DFT results

PW91 run on InBCO, isolated sheet (remark: doubtful) finished: electron affinity = 6.63 eV
DFT (PBE) run on ordered Mg0.75Zn0.25Se (P-43m) finished: density = 3.617 g/cm³, mean distance to the nearest neighbour = 2.538 Å, lattice constant a = 5.930 Å, mean distance from the Mg site to its 4 nearest neighbours = 2.588 Å
revPBE+D3(BJ) run on TlPI4 (Cmmm) finished: lowest optical phonon at the zone centre (negative if imaginary) = -101.2 cm⁻¹
DFT (PBEsol) run on Co-Ag-Sn compound Co3Ag3Sn2 (P4mm), under 10 GPa finished: density of states within about 0.2 eV of the Fermi level = 0.708 states/eV per atom, spin polarisation near the Fermi level = -22.94 %, largest spin moment on one atom = 0.435 μB
PET-OMAD-S (machine-learned potential) run on rock-salt CsH (Fm-3m) finished: shear modulus (Hill average) = 6.62 GPa, Young's modulus (Hill average) = 16.06 GPa, elastic constant C11 = 24.29 GPa, elastic constant C12 = 1.84 GPa, elastic constant C44 = 4.58 GPa, Poisson's ratio (Hill average) = 0.213
MACE-MPA-0 (machine-learned potential) run on ordered ScGa0.5Al0.5O3 (R3) finished: shear modulus (Hill average) = 84.44 GPa, Young's modulus (Hill average) = 220.1 GPa, elastic constant C11 = 322.0 GPa, elastic constant C12 = 149.7 GPa, elastic constant C13 = 110.4 GPa, elastic constant C33 = 300.7 GPa
r2SCAN meta-GGA run on ordered W0.5Mo0.5N (P3m1) finished: lowest optical phonon at the zone centre (negative if imaginary) = 99.09 cm⁻¹
HSE06@PBE run on tin carbide (SnC) (P6_3mc), sheared by +4.5% between the [1-100] and [11-20] axes finished: calculated smallest direct gap = 1.437 eV
PBE+U run on Mn2Co2OF6 (Fd-3m) finished: largest spin moment on one atom = 4.690 μB
revPBE run on Lu-In compound LuIn3 (Pm-3m) (remark: doubtful) finished: density of states within about 0.2 eV of the Fermi level = 0.452 states/eV per atom, mean Fermi velocity = 7.767 10⁵ m/s
revTPSS run on FeCoMnNi (Pmmm), +2% uniaxial strain along [100], other dimensions held finished: calculated band gap = 0.00 eV
DFT (PBEsol) run on ruthenium nickel silicide (RuNiSi) (F-43m) (remark: without LO-TO splitting) finished: highest zone-center phonon = 294 cm-1